First-principles data

* Sr3Ca4Zn [P4/mmm], (110) surface, 8.2 Å film: DFT (PBEsol) E_surf 0.47 J m-2
* SrHfO3 [Cmcm]: SOGGA11 volume per atom 22.0 Å^3/atom
* InGa2P2Sb [Imm2], Se substituting for P (next to 4 Ga), 1 in 10: DFT-LDA calculated HOMO-LUMO energy gap ΔE_HL 0.000 eV
* tetragonal CaFeIrP2 [I-4m2], (100) surface plane, t_film = 3.9 Å: DFT-LDA (remark: doubtful: the cells may differ in a second way, such as a distortion that only some of them made, so their differences needn't come from the stated change) workfunction 3.92 eV
* monoclinic NiPtBi2O8 [P2/m], substitutional Sb impurity at the Bi site, site fraction 1/4: r2SCAN meta-GGA N(E) within ~0.4 eV of E_F 0.170 states/eV per atom, spin polarisation of the electronic states near the Fermi level -16.80 %, net spin magnetic moment per cell 3.968 μ_B, largest local magnetic moment (spin contribution) 1.630 μ_B
* monoclinic Ge4Si [C2/m], neutral antisite Si on the Ge sublattice (site 3 of 4), 30-site supercell, μ_Si at the Si-rich limit: r2SCAN meta-GGA energy of formation 0.04 eV
* rhombohedral Hg2Zn3Se4Te [R3m]: r2SCAN meta-GGA volume per atom 26.5 Å^3/atom
* Zr3WN6 [Cmc21], neutral W interstitial, 40-atom cell, from the pure elements: PET-OMat-S (machine-learned potential) energy of formation 3.91 eV
* tetragonal Sn5As4P [I4/mmm], (100) surface plane, t_film = 8.0 Å: r2SCAN+D3(BJ) workfunction 4.96 eV
* Sc4GeSe3 [I4/mmm], neutral Sc interstitial, 32-atom cell, from the pure elements: HSE06 hybrid DFT (remark: doubtful: it includes the strain energy of another functional's geometry) energy of formation 4.66 eV
* tetragonal In4GaAs4N [I4/m]: DFT (PBEsol) (remark: doubtful: the cell and its end members may not have kept one structure) enthalpy of mixing ΔH_mix from the I4/m end members In4GaN5 and In4GaAs5 90.48 meV atom⁻¹
* cubic Fe13Ge3 [Pm-3m], substitutional Os impurity at the Fe site (site 2 of 4), site fraction 1/26: DFT (PBEsol) substitution energy E_sub 0.48 eV
* Nb6FeSn [Pm-3], Sb substituting for Sn, 1 in 4: r2SCAN meta-GGA (remark: doubtful: the cells may be in different spin or electronic states, so their differences needn't come from the stated change) N(E) within ~0.4 eV of E_F 0.931 states/eV per atom
* hcp elemental tin, (11-20) surface plane, t_film = 10.1 Å: r2SCAN meta-GGA workfunction 4.04 eV [experiment: Sn (β, I41/amd): work function = 4.5 eV (outgassed surface, photoelectric threshold)]
* triclinic Pd13Ni2 [P-1], (010) surface plane, t_film = 12.6 Å: r2SCAN meta-GGA N(E) within ~0.2 eV of E_F 1.036 states/eV per atom, spin polarisation of the electronic states near the Fermi level -60.64 %, largest local magnetic moment (spin contribution) 1.268 μ_B
* tetragonal YRe4Si2 [P4_2/mnm], substitutional Ga impurity at the Si site, site fraction 1/8: rev-vdW-DF2 (remark: doubtful: it includes the strain energy of another functional's geometry) substitution energy E_sub 1.13 eV
* TiNb2Ga2, (100) thin film, thickness: approx. 14 Å, indexing: ordered cell, substitution: Ge for outermost Ga: r2SCAN meta-GGA net magnetization 0.21 μB per atom
* trigonal FeCo8Ni3 [P-31m]: r2SCAN+rVV10 net magnetization 1.62 μB per atom
* monoclinic BaCaN4 [C2], neutral interstitial Ca, 24-site supercell: DFT-LDA N(E) within ~0.4 eV of E_F 0.518 states/eV per atom
* monoclinic K2MgGeS4 [C2]: r2SCAN+D3(BJ) E_f -1.30 eV/atom
* rhombohedral PbSnSe2 [R3m], nanosheet, N = 4 layers: LAK (remark: doubtful) workfunction 5.45 eV
* tetragonal RhPt5 [P4/mmm], (110) surface plane, t_film = 5.8 Å: r2SCAN meta-GGA mean distance to the closest neighbouring atom 2.705 angstrom, film thickness measured between the outermost atomic centers 3.837 angstrom, min. internuclear distance 2.661 angstrom
* chalcopyrite ZnGeSb2: MACE-MPA-0 (machine-learned potential) elastic tensor component C44 22.04 GPa, maximum phonon frequency at Γ (simulation cell) 202.4 1/cm, Poisson's ratio (Hill) 0.354, speed of sound (longitudinal, polycrystalline) 3.561 km s⁻¹, polycrystalline transverse sound velocity 1.692 km s⁻¹, Debye temperature from elastic constants 183.6 K
* monoclinic LuH2O2Cl [P2_1/m], (010) surface plane, t_film = 5.2 Å: DFT (PBEsol) E_surf 0.61 J m-2
* orthorhombic Cu2SiS3 [Cmc2_1], (110) surface plane, t_film = 5.4 Å: r2SCAN meta-GGA E_vac − E_VBM 5.51 eV
* monoclinic CdZnGeO4 [Cm], substitutional N impurity at the O site (site 4 of 8), 6.25% N doping: r2SCAN+rVV10 net spin magnetic moment per cell 1 μ_B, largest local magnetic moment (spin contribution) 0.565 μ_B
* monoclinic TiIrAu [C2/m]: PET-OMAD-S (machine-learned potential) (remark: without LO-TO splitting) highest Γ-point phonon frequency 269 1/cm
* rhombohedral Mn2TiCrTe6 [R3], neutral Te monovacancy (site 2 of 2), 30-site supercell: r2SCAN meta-GGA N(E) within ~0.4 eV of E_F 0.457 states/eV per atom, spin polarisation of the electronic states near the Fermi level 25.96 %, net spin magnetic moment per cell 8.838 μ_B, largest local magnetic moment (spin contribution) 4.327 μ_B
* NbSi [P213], (001) surface, 7.5 Å film: DFT (PBEsol) N(E) within ~0.2 eV of E_F 0.589 states/eV per atom
* monoclinic Y3Ag2Si4 [C2/m], (010) surface plane, t_film = 4.2 Å: DFT (PBEsol) calculated band gap E_g 0.00 eV
* PdCu5Zn6 [Cmmm], (010) surface, 11.4 Å film: DFT (PBEsol) E_surf 1.57 J m-2
* trigonal Ni2Ag2In5Bi [P3m1], (11-20) surface plane, t_film = 9.0 Å: r2SCAN+rVV10 workfunction 4.16 eV